| formula | case | method | d_min(H_molecule–Ge_surface) [angstrom] | maximum fractional increase in the molecule's Si-H bond length upon adsorption [%] |
|---|---|---|---|---|
| clean Ge(100)-p(2×2) with buckled dimers | SiH4 adsorbed, A = 1.28 nm² per cell | r²SCAN+rVV10 | 2.02 | 4 |